Compound & Case & Method & Remark & Al 2p3/2 BE shift from Al coordinated to O and 2 C in dimethylaluminum isopropoxide (DMAI) vapor [eV] \\
\hline
hydroxylated α-Al2O3 (0001) facet with bridge-bonded OH at a surface concentration of 15.3/nm² & Al atom (in C4H10AlO2; bonded to 2 O, and to 3 O of the surface) of the adsorbed product of the step O-AlMe(OiPr)* + H2O2 → O-Al(OMe)(OiPr)* + H2O (earlier: AlMe2(OiPr) monomer binds at O-H and loses Me as CH4), surface concentration Γ = 0.73 nm⁻² & HSE06 ΔSCF on r2SCAN+rVV10 geometries & not checked against measurements; the product may have lower forms & -1.84 \\